Pb8SeTe7 [C2/m], uniaxial strain ε = +0.8% along [010] | LDA | volume: 31.5 Å³/atom